First-principles data

r2SCAN+rVV10 predicts that one Ar atom in low-density amorphous SiO2 network (TS geometry at one supercell's bottleneck, ringed by 9 Si and 9 O atoms and centred 2.61 Å from the nearest atom of the empty host, with a closest Ar–O contact of 2.83 Å) (remark: the glass is a bond-switching model) has a harmonic wavenumber ν̃ of the highest-frequency guest mode in a rigid glass matrix of 170 cm-1 and an ω_harm of the guest (2nd highest mode, fixed host) of 40 cm-1.

r2SCAN+rVV10 predicts that one Kr atom in methyl-terminated OSG (SiCOH) with Me/Si ≈ 0.67 (Si27C18O45H54 cell) (transition state with closest guest–host pair Kr···H at 2.77 Å, in one cell's bottleneck centred 2.53 Å from the nearest atom of the glass without the guest) (remark: the glass is a bond-switching model) has a harmonic wavenumber ν̃ of the highest-frequency guest mode in a rigid glass matrix of 110 cm-1 and an ω_harm of the guest (2nd highest mode, fixed host) of 70 cm-1.